| Compound | Space group | Method | Remark | Result |
|---|---|---|---|---|
| Zn2TaN3 | #36 | r²SCAN+rVV10 | - | bulk modulus 161 GPa |
| Ti2WO6 | P21/c | r²SCAN+U | the magnetic order is undecided | largest atomic moment 0.95 μB; magnetisation 0.24 T; lead of parallel spins over the best other order 0.0 meV per magnetic atom |
| dititanium carbide (100) | #227 | r²SCAN | - | surface energy 2.06 J/m2 |
| LaCd3As3 | #40 | r²SCAN | - | volume 26.4 Å³/atom |